With r²SCAN, we obtain for the sodium lithium tantalum nitride NaLiTa2N4 in R-3m an electronic dielectric permittivity εel (r2SCAN meta-GGA) of 8.10.
Calculations on the lead tin fluoride Pb2SnF6 in P2_1/m with r2SCAN+rVV10 yield a wavenumber of the lowest optical phonon at the Γ point of 18 cm⁻¹ and a highest Γ-point phonon frequency including LO–TO splitting of 450 cm⁻¹.
Calculations on intermetallic CaMgAl4 in F-43m with r2SCAN, for the best-conducting or the mean polarisation yield a lowest plasmon energy for the electric field along the most conductive direction or averaged over directions of 13.70 eV.
With PBE, we obtain for LiScCu2 in Fm-3m a V/N of 15.4 Å^3/atom.
With r²SCAN, we obtain for Hg3GeF6 in C2/m a computed EP at the smallest direct gap of 4.45 eV.
Calculations on the strontium germanide Sr5Ge3 in I4/mcm with r²SCAN yield a signed spin polarisation of the current (majority +, minority −) of 0.0 %, a smallest principal plasma frequency of 0.60 eV, a largest plasma energy ħω_p along any direction of 1.32 eV, a ρλ figure of merit of 102.0 10⁻¹⁶ Ω m², a resistivity times electron mean free path along the axis where the product is smallest of 72.9 10⁻¹⁶ Ω m² and a ρλ along the worst axis of 504.1 10⁻¹⁶ Ω m².
With Boltzmann equation in r2SCAN, we obtain for the barium titanium oxide Ba4Ti3O10 in Fmm2 a lattice thermal conductivity (κxx + κyy + κzz)/3 at 300 K in r2SCAN of 3.5 W/(m K).
Calculations on HgSi6O12 in R-3 with HSE06 yield a computed band gap Eg of 5.73 eV.